Simulation summary

At the PBEsol level, a neutral He interstitial in LuCuO2 [P63/mmc] (32-atom cell, from the pure elements) shows a defect formation energy of 0.64 eV.

At the HSEsol level, a (001) slab of monoclinic Ni2Cu [C2/c, monoclinic] (t_film = 6.1 Å) shows a calculated band gap of 0.00 eV.

At the r²SCAN level, RbLi2BrCl2 [Immm] shows an average volume per atom of 24.5 Å^3/atom.

At the r²SCAN level, a neutral Nb-on-Sb antisite in Nb5Ga2Sb [I4/mcm] (32-atom cell) shows a density of states within about 0.4 eV of the Fermi energy of 0.461 states/eV per atom.

According to MGGAC, a neutral missing H atom (V_H) in cubic Pd3TlH [Pm-3m, cubic] (40-site supercell) has a density of states within about 0.4 eV of the Fermi energy of 0.226 states/eV per atom.

At the rVV10 level, triclinic MoV3S8 [P1, triclinic] shows an a-axis length of 3.215 angstrom, a lattice parameter b of 5.578 angstrom and a unit-cell parameter c of 12.10 angstrom.

At the r²SCAN level, a (001)-oriented film of Sc6Ag5Sn (≈7-Å-thick layer, film plane {110} in the underlying cubic frame, outermost Ag exchanged for Mg) shows a vacuum work function of 4.15 eV.

According to vdW-DF-C09, a (100) slab of monoclinic Y4CoAg [C2/c, monoclinic] (t_film = 8.1 Å) (remark: doubtful: the cells may differ in a second way, such as a distortion that only some of them made, so their differences needn't come from the stated change) has a vacuum work function of 2.61 eV.

At the MACE-MPA-0 (machine-learned potential) level, monoclinic Y2CuAl3 [Cm, monoclinic] shows a bulk modulus of 71 GPa.

At the r²SCAN+D3(BJ)-ATM+SOC level, tetragonal TiNb3C2N2 [I4/mmm, tetragonal] shows a density of states within about 0.4 eV of the Fermi energy of 0.402 states/eV per atom.

At the HISS level, orthorhombic Fe2Pt3Al [Cmmm, orthorhombic] shows a density of states within about 0.4 eV of the Fermi energy of 0.226 states/eV per atom, a spin polarisation near the Fermi level of -21.16 % and a highest spin moment of any atom of 3.448 Bohr magnetons.

At the r²SCAN+SOC level, the (100) surface of In5Al [Cmmm] (10.1 Å film) (remark: doubtful) shows a density of states within about 0.2 eV of the Fermi energy of 0.365 states/eV per atom.

At the WC level, a (001) slab of monoclinic Pd2Au3Sn2 [C2/m, monoclinic] (t_film = 7.7 Å) shows a calculated band gap of 0.00 eV.

At the GAM level, a (10-11) slab of rhombohedral LiSnAs [R-3m, rhombohedral] (t_film = 14.4 Å) shows an EA of 3.30 eV.

According to r²SCAN, a (010) slab of orthorhombic LaPdGaAl2 [Imm2, orthorhombic] (t_film = 8.7 Å) has a mean nearest-neighbour (NN) spacing of 2.665 angstrom, a slab thickness between the outermost nuclei of 6.775 angstrom and a shortest interatomic contact of 2.434 angstrom.

At the PBEsol level, a neutral Sc vacancy (15-fold site) in Sc5As3 [P63/mcm] (48-atom cell, Sc-rich) shows a defect formation energy of 2.40 eV.

According to r²SCAN, the (010) surface of Ba2Cu3O5 [Immm] (5.9 Å film) has a surface energy σ of 0.91 J/m^2.

According to PBEsol, V substituting for Cr in CrCu7 [Fm-3m] (1 in 4) has a substitution energy of 0.01 eV.

At the r²SCAN level, a N dopant on a P site (N_P) (site 2 of 4) in monoclinic In7P4AsSb2 [Cm, monoclinic] (sublattice concentration 1/12) shows an a-axis length of 18.72 angstrom, a lattice parameter b of 4.284 angstrom, a unit-cell parameter c of 10.53 angstrom, an average nearest-neighbor distance at the 4-coordinate dopant site of 2.246 angstrom and a volume change per atom of -2.093 %.

According to LDA, a (001) slab of monoclinic MgAgF4 [P21/c, monoclinic] (t_film = 13.5 Å) has a vacuum work function of 7.37 eV.

At the r²SCAN level, monoclinic Pb4Cd2S3Se3 [C2/m, monoclinic] shows a hole effective mass (harmonic mean over directions) of 0.265 m_0.

According to r²SCAN+D3(BJ), a freestanding sheet of orthorhombic silicon diphosphide [Pnma, orthorhombic] (2-layer stack) has a hole effective mass (harmonic mean over directions) of 5.704 m_0.

According to PBEsol, a Hf dopant on a Sc site (Hf_Sc) in cubic MgSc2Ir [Fm-3m, cubic] (sublattice concentration 1/16) has a substitution energy of 0.21 eV.

According to r²SCAN, rhombohedral Ba2RhNi2 [R-3m, rhombohedral] (remark: without LO-TO splitting) has a highest phonon wavenumber at q = 0 (without LO–TO splitting) of 223 cm⁻¹.

According to PBEsol, a (11-20) slab of rhombohedral InSnBr3 [R3c, rhombohedral] (t_film = 8.0 Å) has a calculated Eg (direct) of 2.246 eV.

At the r²SCAN level, monoclinic CsCdInP2 [C2/m, monoclinic] shows a hole effective mass (harmonic mean over directions) of 0.790 m_0.

At the LDA level, a neutral missing Se atom (V_Se) (site 1 of 3) in a sheet of ZrSnSe4 (36-site supercell) (remark: doubtful) shows a vacuum work function of 5.27 eV.

According to LDA, a (11-20) slab of trigonal HfPd2P2 [P-3m1, trigonal] (t_film = 3.9 Å) has a density of states within about 0.2 eV of the Fermi energy of 0.628 states/eV per atom.

At the PBEsol+DMFT level, a (100) slab of tetragonal KMoPO5Cl [P4/nmm, tetragonal] (t_film = 12.9 Å) shows a largest persistent d-electron local moment in the paramagnet of 0.945 Bohr magnetons and an instantaneous d-shell moment (maximum over sites) of 1.699 Bohr magnetons.

At the PBEsol level, Fe5Co2Pt2Ni [P4mm] shows a bulk modulus of 220 GPa.

According to r²SCAN, a Ge dopant on a Cu site (Ge_Cu) in chalcopyrite CuBSe2 (sublattice concentration 1/10) has a substitution energy of 3.37 eV.

According to SOGGA, rhombohedral ScTi3Co6Ni2 [R3m, rhombohedral] has a magnetic moment per atom of 0.39 μB/atom.